Calculated properties

crystal & space group & lab value & theory & calculated energy band gap [eV] \\
\hline
PaBr$_{2}$Cl$_{2}$ & Cmmm, #65 & - & r2SCAN+rVV10 & 0.8 \\
MnPt$_{5}$Zn$_{4}$ & P4/mmm, #123 & - & r²SCAN & 0.0 \\
RhPd$_{5}$Sn$_{2}$ & Pbam, #55 & - & r²SCAN & 0.0 \\
PuCu$_{2}$P$_{2}$ & P$\bar{3}$m1, #164 & - & HSE & 0.0 \\
ScAuZn & Immm, #71 & - & r²SCAN & 0.0 \\
TiCu$_{5}$Au$_{6}$ & Immm, #71 & - & r²SCAN & 0.0 \\
Ac$_{2}$Mn$_{2}$S$_{5}$ & C2/m, #12 & - & HSE & 2.0 \\
MnAmI$_{6}$ & C2/m, #12 & - & HSE & 0.0 \\
CaAuF6 & P-1 & - & HSE & 2.5 \\
CaMg5Sb4 & P-3m1 & - & r2SCAN+rVV10 & 0.8 \\
EuMn$_{2}$As$_{2}$ & P$\bar{3}$m1, #164 & - & HSE & 0.4 \\
Y$_{2}$MnN$_{3}$ & Immm, #71 & - & HSE & 1.1 \\
Rb$_{5}$KF$_{6}$ & C2/m, #12 & - & HSE & 7.7 \\
BaGeV$_{2}$O$_{8}$ & P$\bar{3}$, #147 & - & HSE & 4.8 \\
LaZnF$_{5}$ & C2/c, #15 & - & HSE & 7.6 \\
IrAsS & Pmn2$_{1}$, #31 & - & r²SCAN & 1.1 \\
Ba$_{3}$Mg$_{4}$ & I4/mmm, #139 & - & r²SCAN & 0.0 \\
ordered CdTe$_{0.25}$Se$_{0.25}$S$_{0.5}$ & #121 & - & HSE & 1.6 \\
Fe$_{2}$V$_{3}$Sb(PO$_{4}$)$_{6}$ & P1, #1 & - & HSE & 3.0 \\
C$_{9}$H$_{13}$NO$_{4}$ & Cc, #9 & - & HSE & 4.3 \\
Ba$_{3}$Al$_{2}$As$_{4}$ & Pnma, #62 & - & HSE & 1.8 \\
IrClF4 & P21 & - & r2SCAN+rVV10 & 0.3 \\
C$_{8}$H$_{4}$CuN$_{4}$NiS$_{4}$ & P4$_{2}$/mmc, #131 & - & HSE & 1.5 \\
monoclinic zinc diarsenide & - & band gap 0.9 eV (298 K) & HSE & 0.9 \\